Simulation summary

parallel-plate capacitor of wurtzite-type Al0.67Sc0.33N(0001) with both Pt(111) plates grounded, 8 cation planes thick, ordered alloy with zigzag chains of the rarer cation, fcc Pt strained to fit the film, single domain, with 1/3 F added for each outermost cation at its top interface, polarized toward the top interface, at the interface that the polarization points away from
functional: r2SCAN+rVV10
remark: not checked against measurements
areal density of Al(film)–Pt(electrode) contacts: 21.7 per nm²
minimum distance between Al in the film and Pt in the electrode: 3.00 angstrom
mean interfacial bond length between film Al and electrode Pt: 3.04 angstrom